Calculated properties

Task: estimate the LDA result for Ti3V2CN4 in R-3m (+2.4% uniaxial strain along [11-20]).
Answer: density of states within about 0.2 eV of the Fermi level 0.501 states/eV per atom, energy relative to the unstrained cell 7.491 meV/atom and uniaxial stress, positive in tension 11.48 GPa

Task: estimate the AM05 result for Sr2HfFeO6 in No. 225 (+1.6% biaxial strain in the (001) plane).
Answer: density of states within about 0.2 eV of the Fermi level 0.408 states/eV per atom, spin polarisation near the Fermi level -94.34 % and largest spin moment on one atom 1.750 μB

Q: What does PBE give for Zr2Tl3Al3 in No. 115?
A: The density of states within about 0.2 eV of the Fermi level is 0.513 states/eV per atom.

Q: What does PBE give for FeNi7 in No. 12?
A: The density of states within about 0.2 eV of the Fermi level is 1.191 states/eV per atom, the spin polarisation near the Fermi level is -73.17 % and the largest spin moment on one atom is 2.937 μB.